crystal & case & method & remark & result \\
\hline
C-type Y$_2$O$_3$ & substitutional Cu impurity at the Y site (Cu$_\text{Y}$), Y site with O coordination number 6 and average bond distance 2.28 Å, supercell moment 2 μB for charge 0, 1 μB for charge -1, metastable atomic arrangement for charge -1 & r²SCAN & from an extrapolated curve; such barriers missed their lab check, and real ones can be far lower & E$_b$,n (classical, CC diagram, q = 0 before capture) 1.52 eV \\
amorphous mixed oxide of indium, gallium and zinc in the atomic proportions 5:1:3 & Zn atom (neighbours O at 1.96, 1.97 and 2.01 Å; H at 1.66 Å; nearest metal Zn at 2.75 Å; 1.66 Å from the defect) at an O vacancy holding one H (charge -1; as H on metal; the missing O was bonded to 2 In and 2 Zn; nearest metals Zn at 1.7 Å, Zn at 2.0 Å, In at 2.3 Å, In at 2.4 Å and Ga at 3.5 Å) & LAK on r2SCAN geometries & such values missed their lab check; a learned potential made the glass; it may ionize in a larger cell; metals trap two of the electrons, and in HSE06 such forms are almost never as stable as charge +1 & ⁶⁷Zn NMR quadrupolar coupling parameter C_Q 9.4 MHz; electric field gradient asymmetry parameter 0.06 \\
Si$_3$H$_8$/NiSi$_2$(111) (Si termination, CH$_2$CHCH$_2$ precoverage 5.2 nm⁻²) & in-plane cell area 1.15 nm² & optB88-vdW//rev-vdW-DF2 & the same calculation in rev-vdW-DF2 missed its lab check on clean surfaces; the surface itself rearranges; the layer has a lower arrangement that the search missed; the search may have missed a lower arrangement of the layer & energy of adsorption (negative = exothermic) -0.70 eV; E$_{ads}$ − E$_{ads}$(clean surface), positive if weaker -0.06 eV \\
amorphous Zr2Al2O7 & reaction Zr-O + H2 → Zr-H + H-O of one molecule with one Zr-O bond, at one 2.17 Å bond picked as typical, with the attacked Zr bonded to 7 O, and the leaving O to 1 Al and 2 Zr at angles of 97° and 107° to the bond & transition-state theory on r2SCAN+rVV10 & not checked against measurements; a learned potential made the glass; other bonds change too; rough, as the saddle's unstable mode wasn't resolved; the attacked bond doesn't fully break; no tunnelling or back reaction & log₁₀(k$_0$/s⁻¹) at 25 °C, with the zero-point term absorbed into the prefactor k$_0$ 12.7; log₁₀(k$_0$/s⁻¹) at 400 °C, with the zero-point term absorbed into the prefactor k$_0$ 12.5; log₁₀(k$_0$/s⁻¹) at 900 °C, with the zero-point term absorbed into the prefactor k$_0$ 12.3 \\
amorphous mixed oxide of indium, gallium and zinc in the atomic proportions 2:1:3 & O atom (bonded to 2 In and 1 Zn; to 2 In and 2 Zn without the defect; 3.10 Å from the defect) at interstitial H (charge +1; as a hydroxyl; nearest metals Zn at 2.5 Å, Zn at 2.5 Å, Zn at 2.6 Å, In at 2.7 Å and In at 3.2 Å) & HSE06 on r2SCAN geometries & such values missed their lab check; a learned potential made the glass; includes a lasting rearrangement of the glass & C_Q(¹⁷O) -4.01 MHz \\
reaction acac* → CH3C(CH)O* + CH3CO* on Al/Cu-terminated η2-CuAl(001) (axes b < c < a) & acac: acetylacetonate & optB88-vdW//rev-vdW-DF2 & the same calculation in rev-vdW-DF2 missed its lab check & activation energy (E$_a$) relative to the adsorbed reactant state 0.38 eV \\
reaction Ir(EtCp)(cod)* → Ir(cyclo[CCH2CH2CHCHCH2CH2CH])(EtCp)* + H* on Ir(111) precovered with 5.6 CO per nm² & 1.61 nm² cell, cod: 1,5-cyclooctadiene & r2SCAN+rVV10//rev-vdW-DF2 & the same calculation in rev-vdW-DF2 missed its lab check on clean surfaces' barriers; the barrier may be too high, as the path starts above the reactants' lowest state; any barrier to entering the layer is left out & transition-state energy referenced to the vapor-phase reactant -0.82 eV \\
hydroxylated beta-Ga$_2$O$_3$ (010) surface with 5.8 terminal and 5.8 bridging OH groups per square nanometre & reaction O-H* + Ga(NMe2)3 → O-Ga(NMe2)2* + HNMe2 (first ligand exchange), A = 1.37 nm² per surface cell & r2SCAN+rVV10 & a surface atom is also pulled from its site; other bonds change too & Ga-O bond length of the newly formed bond in the product 1.95 Å \\
MoI$_4$* → MoI$_3$* + I* on Cl-precovered, Si-terminated Mo$_3$Si(110) (7.4 Cl/nm²) & in-plane cell area 1.35 nm² & rev-vdW-DF2 & this method missed its lab check on clean surfaces' barriers; the layer rearranges into a higher form than its reference, and a lower one may exist & activation energy (E$_a$) relative to the adsorbed reactant state 0.31 eV \\
cleavage of the Sn–O bond by aqueous F⁻ in the Sn(OH)$_3$-OSn(OH)$_3$ cluster model of SnO$_2$ & 3 extra explicit H2O, [etchant] = 1 M, incoming ligand coordinates to the metal first & ωB97M-V/SMD//B3LYP-D4 & this method missed its lab check; the metal has fewer neighbors than in many solids, so may react far more easily than its film; the metal may hold too few waters; ωB97M-V's barriers on metals are below measured ones; forms with a further bridge, which can be much lower, were left out & activation free energy at 25 °C (largest rise from the reactants or any earlier minimum) 47.9 kJ/mol; log10 k (Eyring, per bond, k in s⁻¹, 25 °C, 1 M etchant) 4.4 \\
otherwise adsorbate-free GaSb(110) surface & reaction AsH3(g) + Cl* → AsH2* + HCl(g) (exchange with a surface group; the molecule's H atom bonds to the surface group's Cl atom, and the rest of the molecule stays on the surface) at a surface Ga atom, H on an adjacent Sb, 1.58 nm² surface cell & HSE06-D3(BJ)//r2SCAN+rVV10 & not checked against measurements & adsorption energy before reaction (negative if bound) -1.01 eV; net reaction energy including product desorption, from separated reactants to separated products 0.41 eV; E$_{rxn}$ with the gaseous product still adsorbed, relative to the separated reactants -0.19 eV; desorption energy of the gaseous product 0.60 eV \\
Ti at the coincidence interface of Cu(111) with W(110) & one solute atom per 1.11 nm², matched at 10:8 surface cells, rotated by 5.3°, W strained by -0.3% and -2.3% & r²SCAN & this method missed its lab check; an idealized interface, with no sites tried inside the W; the conductor would break within itself first & Rice-Wang embrittlement energy per solute atom, signed negative for embrittlers and positive for cohesion enhancers, solute ending up on the W fracture surface 0.24 eV; work of separation with solute minus that without, per area (solute on the W side of the fracture) 0.03 J/m² \\